According to SevenNet-0+D3(BJ) (machine-learned potential), Pb3SrNb2O9 (P-3m1) has an atomic volume of 16 Å3/atom.

At the r2SCAN level, CsScS2O8 (P-3m1) shows an atomic volume of 17 Å3/atom.